With r²SCAN+D3(BJ), we obtain for ZrICl (#8) a G_Hill of 14.65 GPa, an isotropic Young's modulus in the Voigt–Reuss–Hill (VRH) scheme of 36.66 GPa and a ν_H of 0.251.